compound, symmetry, method, remark, result
As2 B1 Cs1 Rb2, "C2/c, monoclinic", r2SCAN+rVV10, -, conduction-band effective mass along b 0.42 m_0; electron effective mass me* at 18° from the (001) normal 0.48 m_0; electron effective mass me* at 18° from a 0.59 m_0
C14H12FeN2O6, "C2/c, monoclinic", r2SCAN+rVV10, -, magnetic moment per atom 0.00 Bohr magnetons per atom
Cu3 Sr1 Zn2, "Cmcm, orthorhombic", DFT (r2SCAN), -, small-sphere absorption in water over the 400–700 nm range 25 μm²/μm³; small-sphere absorption in water over the 700–1350 nm range 3.3 μm²/μm³
C3H3CuN2, P21/c, r2SCAN+rVV10, -, bulk/shear modulus ratio 4.03; longitudinal sound velocity 3.20 km s⁻¹; sound velocity vT (shear mode) 1.38 km s⁻¹; vm 1.56 km s⁻¹; Debye temp. 202 K; minimum lattice thermal conductivity κ_min 0.62 W/(m K)
Li4CaBi2, R-3m, DFT (r2SCAN), -, 6s orbital population per Bi atom (occupied states) 1.7; occupied Bi 6s band center relative to the valence band maximum -10.34 eV; 6p orbital population per Bi atom (occupied states) 4.9; occupied Bi 6p band center relative to the valence band maximum -1.77 eV
Ga1 Pd1 V2, "P4/mmm, tetragonal", DFT (r2SCAN), -, average volume of vanadium atoms by Bader partitioning 11.7 Å³; average volume of palladium atoms by Bader partitioning 18.8 Å³; average volume of gallium atoms by Bader partitioning 14.8 Å³
VFeRuSi, F-43m, r2SCAN + SOC, -, magnetocrystalline anisotropy constant -0.45 MJ/m³; magneto-crystalline anisotropy energy E_MCA -0.14 meV per magnetic atom
yttrium metaborate, "Pca21, orthorhombic", DFT (r2SCAN), -, average volume of yttrium atoms by Bader partitioning 12.9 Å³; average volume of boron atoms by Bader partitioning 1.1 Å³; average volume of oxygen atoms by Bader partitioning 11.4 Å³
Ag4 Sr5 Zn1, "P4/mmm, tetragonal", DFT (r2SCAN), -, interband imaginary permittivity ε″ at 0.5 eV 22; interband imaginary permittivity ε″ at 0.75 eV 12; interband imaginary permittivity ε″ at 1 eV 7.8; interband imaginary permittivity ε″ at 1.25 eV 5.2; interband imaginary permittivity ε″ at 1.5 eV 4.6; interband imaginary permittivity ε″ at 2 eV 7.5
LiYbW2O8, P2/c, DFT (r2SCAN), -, elastic tensor component C46 14.8 GPa
Cs2 I4 O11, "P63, hexagonal", DFT (r2SCAN), -, avg. Bader charge (Cs) 0.92 e; avg. Bader charge (I) 2.67 e; avg. Bader charge (O) -1.14 e
F1 In2 N1 Sr6, "Fm-3m, cubic", r2SCAN+rVV10, "metallic, and in good metals electrons carry most of the heat", bulk/shear modulus ratio 1.53; longitudinal sound velocity 3.90 km s⁻¹; sound velocity vT (shear mode) 2.31 km s⁻¹; vm 2.55 km s⁻¹; Debye temp. 247 K; minimum lattice thermal conductivity κ_min 0.50 W/(m K)
Mn1 Pt9 Sb2, "P4/mmm, tetragonal", DFT (r2SCAN), -, magnitude of the spin contribution to the manganese magnetic moment in the presence of SOC 4.22 μ_B; net spin magnetic moment including spin–orbit interaction 5.14 μB per formula unit
Cu4 Ni1 Se4, "I-42m, tetragonal", DFT (r2SCAN), -, shortest Cu–Se bond length 2.37 Å; shortest Ni–Se bond length 2.41 Å
NaPaNp2O8, C2, hybrid DFT (HSE06), -, theoretical Eg 3.20 eV
Ga1 Si1 Y3, "Cmmm, orthorhombic", DFT (r2SCAN), -, volume 24.6 A^3/atom